DFT results

DyZnPO (R-3m)
functional: DFT-r2SCAN
static dielectric constant κ: 17.5

BaLaCuSeS2 (Cmcm)
functional: r2SCAN and r2SCAN+rVV10
static dielectric constant κ: 13.6

CoInF$_{6}$ (cobalt indium fluoride) (P$\bar{1}$)
functional: r2SCAN+U and HSE06
static dielectric constant κ: 7.0

HfO9Si3Sr (P-6c2)
functional: DFT-r2SCAN
static dielectric constant κ: 8.3

CdZn$_{3}$Te$_{4}$ (cadmium zinc telluride) (P$\bar{4}$3m)
functional: r2SCAN and r2SCAN+rVV10
static dielectric constant κ: 10.5

AgAuAl$_{2}$Te$_{4}$ (silver gold aluminum telluride) (I$\bar{4}$)
functional: r2SCAN and r2SCAN+rVV10
static dielectric constant κ: 11.5

SrY$_{2}$S$_{4}$ (strontium yttrium sulfide) (Pnma)
functional: DFT-r2SCAN
static dielectric constant κ: 15.6

LiBeP (P4/nmm)
functional: DFT-r2SCAN
static dielectric constant κ: 14.6

Ca$_{4}$Ru$_{2}$O$_{9}$ (calcium ruthenium oxide) (P2$_{1}$/c)
functional: r2SCAN and HSE06
static dielectric constant κ: 19.7

NiFeO(PO$_{4}$) (Pnma)
functional: r2SCAN+U and HSE06
static dielectric constant κ: 9.9

HgCd$_{2}$Te$_{3}$ (mercury cadmium telluride) (Cmc2$_{1}$)
functional: r2SCAN and r2SCAN+rVV10
static dielectric constant κ: 12.9

kiddcreekite Cu$_{6}$SnWS$_{8}$
functional: DFT-r2SCAN
static dielectric constant κ: 8.3